First-principles data

Crystal	Symmetry	Theory	ΔEf [eV atom⁻¹]
F5 K1 Sb1 Tl1	Cmcm	DFT (r2SCAN)	-2.55
Ba2HoAsO6	Fm-3m	DFT (r2SCAN)	-2.86
Tm2TeS2	Immm	r2SCAN+rVV10	-2.15
Cd1 P4 Si2 Zn1	I-4	r2SCAN+rVV10	-0.32
Ge1 Pb1 S3	P21/c	r2SCAN+rVV10	-0.55
Fe64 Pd1 Si63	Pm-3m	DFT (r2SCAN)	-0.26
Sillén-type BaBiO2Br	Cmcm	DFT (r2SCAN)	-2.15
ZnGa3	Pm-3m	DFT (r2SCAN)	0.13